Simulation summary

crystal  symmetry  system  theory  remark  result
HoCo6Ge6  P6/mmm  -  PBE  -  volume 13.6 Å^3/atom
ordered Ge1.5Si1.5N4  R3  -  PBEsol  doubtful  direction-averaged hole mass m_h (harmonic mean) 1.481 mₑ
β-germanium(IV) nitride  P63/m  -  PBE  -  calculated min. direct gap 1.822 eV
NbSSe  P-3m1  -  PBE+D3(BJ)  -  mass density 5.809 g/cc; mean nearest-neighbour distance 2.507 Å; a 3.364 Å; lattice constant c 11.90 Å; average distance from the Nb site to its 6 nearest neighbors 2.529 Å
rock-salt SnS  Fm-3m  +2% biaxial strain in the (001) plane  PBEsol  -  strain energy E_s 8.457 meV/atom; mean in-plane normal stress in the tension-positive convention 2.962 GPa
ordered Si0.375Ge0.625  P-43m  -  PET-OMat-S (machine-learned potential)  -  lowest Γ-point phonon frequency excluding acoustic modes (imaginary reported as negative) 89.54 1/cm
PbSi7  Pm  -  r2SCAN  -  bulk modulus K 82 GPa
ordered W0.5Mo0.5SSe  P3m1  -  rev-vdW-DF2  -  volume 19.2 Å^3/atom